DFT results

r2SCAN predicts that orthorhombic Au5CuNi3 (Fmm2) has a calculated band gap of 0.00 eV.